First-principles data

HSE06 run on monoclinic SnGe₃ (Cm), indium on the germanium site (In_Ge) (site 10 of 12), 1 in 36 (remark: doubtful: it includes the strain energy of another functional's geometry) finished: substitutional energy = 0.4 eV
rSCAN run on LaRuFeSi2 (I-4m2), Y substituting for La, 1 in 5 (remark: doubtful: it includes the strain energy of another functional's geometry) finished: substitutional energy = -0.1 eV
r2SCAN run on hexagonal TaFeGe (P6₃mc), molybdenum on the tantalum site (Mo_Ta), 1 in 12 finished: substitutional energy = 0.8 eV
HSE06 run on WC-type niobium nitride, lutetium on the niobium site (Lu_Nb), 1 in 18 (remark: doubtful: it includes the strain energy of another functional's geometry) finished: substitutional energy = 1.5 eV